Compound  Case  Theory  Result
C2H5 on Ru(0001) with 4.9 preadsorbed I atoms per nm²  surface cell area 1.02 nm²  rev-vdW-DF2  shortest interfacial C–Ru bond, adsorbate C to surface Ru 2.19 Å; longest carbon-hydrogen bond length in the adsorbate 1.11 Å; d_C–C of the adsorbed species 1.52 Å
CH3CH(CH2)CH3/RuAl(110) with mixed Al/Ru termination  -  rev-vdW-DF2  shortest interfacial C–Ru bond, adsorbate C to surface Ru 2.23 Å; shortest interfacial C–Al bond, adsorbate C to surface Al 2.38 Å; shortest interfacial H–Ru bond, adsorbate H to surface Ru 1.81 Å; longest carbon-hydrogen bond length in the adsorbate 1.22 Å; largest C-C bond length inside the adsorbate 1.53 Å